Computed values

| crystal | space group | system | method | result |
|---|---|---|---|---|
| spinel CuV2S4 | - | under an applied pressure of 1.5 GPa | HSE06 | total magnetic moment per atom 0.43 μB per atom |
| Ru3AuAlB7 | Pm, monoclinic | - | PBE | N(E) within ~0.4 eV of E_F 0.273 states/eV per atom |